## 4H-SiC (P63mc), interstitial B, 4H polytype, charge +2, spin 1/2, about C3v symmetry, nucleus: C with 4 Si at 1.87 to 1.89 Å, 2.92 Å from the atom with the most spin, mean of 3 alike
PBEsol on HSE06 geometries results
¹³C Fermi contact term a: 5.13 MHz
anisotropic ¹³C HFC A_aniso (A∥ = A_iso + 2A_aniso): 1.27 MHz
net spin within the atom's Voronoi cell: 0.013 electrons